r²SCAN gives a Mn_Rh center in CaAgRhH₆ [F4̄3m, no. 216] (1 in 4) a length of lattice vector a of 6.995 Å, an average bond length at the dopant site (6 nearest neighbors) of 1.629 Å and a change in cell volume per atom of -0.696 %.

r²SCAN gives a Pb_In center (next to 2 As and 2 P) in In₂Ga₄PAs₅ [Cm, no. 8] (1 in 6) a length of lattice vector a of 13.58 Å, a cell parameter along the b axis of 4.091 Å, a length of lattice vector c of 11.67 Å, an average bond length at the dopant site (4 nearest neighbors) of 2.733 Å and a change in cell volume per atom of 1.388 %.

GGA-PBEsol predicts that a (111) film of K2VBr6 (about 12 Å thick (on the ordered crystal's own axes)) has a length of lattice vector a of 7.185 Å, an average nearest-neighbor distance of 2.683 Å and an out-of-plane distance between the outermost atoms of 8.763 Å.

r²SCAN predicts that a Fe_Ge center (3-fold site) in ZrGe₂N₄ [R3m, no. 160] (1 in 8) has a length of lattice vector a of 6.014 Å, a length of lattice vector c of 15.31 Å, an average bond length at the dopant site (3 nearest neighbors) of 1.883 Å and a change in cell volume per atom of 0.222 %.

r²SCAN gives Ga₂AlAsSb₂ [Pm, no. 6] a length of lattice vector a of 7.341 Å, a cell parameter along the b axis of 4.238 Å and a length of lattice vector c of 10.37 Å.

r²SCAN predicts that a Ti_Nb center (8-fold site) in sodium triniobate [Ibam, no. 72] (1 in 6) has a length of lattice vector a of 7.347 Å, a cell parameter along the b axis of 10.28 Å, a length of lattice vector c of 7.003 Å, an average bond length at the dopant site (8 nearest neighbors) of 2.067 Å and a change in cell volume per atom of -1.135 %.

r²SCAN gives an Au_Cu center in YNi₃Cu₂ [P6/mmm, no. 191] (1 in 12) a length of lattice vector a of 4.926 Å, a length of lattice vector c of 3.954 Å, an average bond length at the dopant site (6 nearest neighbors) of 2.516 Å and a change in cell volume per atom of 1.510 %.

HSE predicts that 21R-silicon carbide has a length of lattice vector a of 3.074 Å and a length of lattice vector c of 52.77 Å. Measurements on it find a = 3.073, c = 52.78 Å (21R, 300 K).

HSE predicts that a N_O center (site 1 of 3) in silicon dioxide [I4₁/amd, no. 141] (3.12% N) has a length of lattice vector a of 7.104 Å, a length of lattice vector c of 17.65 Å, an average bond length at the dopant site (2 nearest neighbors) of 1.694 Å and a change in cell volume per atom of -1.055 %.

r²SCAN gives Ir₂HgO₆ [P3̄1m, no. 162] a length of lattice vector a of 5.288 Å and a length of lattice vector c of 4.723 Å.

r²SCAN predicts that In₃GaP₄ [I2₁2₁2₁, no. 24] has a length of lattice vector a of 5.788 Å, a cell parameter along the b axis of 5.805 Å and a length of lattice vector c of 23.12 Å.

r²SCAN gives MoRh₂Co [I4/mmm, no. 139] a length of lattice vector a of 3.800 Å, a length of lattice vector c of 7.471 Å, a theoretical density of 11.10 g/cm³, an average nearest-neighbor distance of 2.664 Å and a separation of the closest pair of atoms of 2.664 Å.

r²SCAN predicts that a C_N center (site 1 of 2) in dimanganese nitride [P3̄1m, no. 162] (1 in 9) has a length of lattice vector a of 4.873 Å, a length of lattice vector c of 4.376 Å, an average bond length at the dopant site (6 nearest neighbors) of 1.973 Å and a change in cell volume per atom of 0.531 %.

r²SCAN predicts that TiNbZn6 [P4/mmm] has a length of lattice vector a of 3.892 Å, a length of lattice vector c of 7.770 Å, a theoretical density of 7.519 g/cm³, an average nearest-neighbor distance of 2.742 Å and an average distance from Ti to its 12 nearest neighbors of 2.743 Å.

r²SCAN gives Nb₄GaSb₂ [I4/mcm, no. 140] a length of lattice vector a of 10.48 Å, a length of lattice vector c of 4.981 Å, a theoretical density of 8.311 g/cm³, an average nearest-neighbor distance of 2.709 Å and a separation of the closest pair of atoms of 2.491 Å.

GGA-PBEsol gives a Cu_Ru center (site 3 of 3) in Ru₃Rh₃Co [R3m, no. 160] (8.33% Cu) a length of lattice vector a of 2.650 Å, a length of lattice vector c of 45.05 Å, an average bond length at the dopant site (12 nearest neighbors) of 2.659 Å and a change in cell volume per atom of -0.367 %.

r²SCAN predicts that a 2D form of mercury(II) iodide has a length of lattice vector a of 8.944 Å and an out-of-plane distance between the outermost atoms of 6.609 Å.

r²SCAN predicts that Sr₄Mg₃Ag [P4/mmm, no. 123] has a length of lattice vector a of 4.112 Å, a length of lattice vector c of 16.48 Å, a theoretical density of 3.166 g/cm³, an average nearest-neighbor distance of 3.537 Å and a separation of the closest pair of atoms of 3.449 Å.

r²SCAN gives a Ni_Co center (site 2 of 2) in Co₃Cu₄ [R3̄m, no. 166] (8.33% Ni) a length of lattice vector a of 2.478 Å, a length of lattice vector c of 44.35 Å, an average bond length at the dopant site (12 nearest neighbors) of 2.513 Å and a change in cell volume per atom of -0.224 %.

r²SCAN predicts that Sn substituting for Al in LaAg3Al [I4mm] (1 in 5) has a length of lattice vector a of 4.653 Å, a length of lattice vector c of 10.34 Å, an average bond length at the dopant site (5 nearest neighbors) of 2.778 Å and a change in cell volume per atom of 1.872 %.

r²SCAN predicts that CaLaAl₂Si₂ [C2/m, no. 12] has a length of lattice vector a of 7.273 Å, a cell parameter along the b axis of 4.199 Å, a length of lattice vector c of 8.951 Å, a theoretical density of 3.513 g/cm³, an average nearest-neighbor distance of 2.704 Å and an average distance from La to its 12 nearest neighbors of 3.335 Å.

r²SCAN predicts that a Ge_C center in Sc₄C₃ [I4̄3d, no. 220] (1 in 12) has a length of lattice vector a of 7.332 Å, an average bond length at the dopant site (4 nearest neighbors) of 2.507 Å and a change in cell volume per atom of 5.405 %.

r²SCAN+rVV10 predicts that a Pt_Ir center in IrTe₆I₃ [R3̄c, no. 167] (1 in 4) has a length of lattice vector a of 15.47 Å, a length of lattice vector c of 10.04 Å, an average bond length at the dopant site (6 nearest neighbors) of 2.725 Å and a change in cell volume per atom of -0.006 %.

r²SCAN predicts that N substituting for As (site 4 of 4) in Ga7PAs4Sb2 [Imm2] (1 in 8) has a length of lattice vector a of 4.028 Å, a cell parameter along the b axis of 4.027 Å, a length of lattice vector c of 39.58 Å, an average bond length at the dopant site (4 nearest neighbors) of 2.076 Å and a change in cell volume per atom of -4.532 %.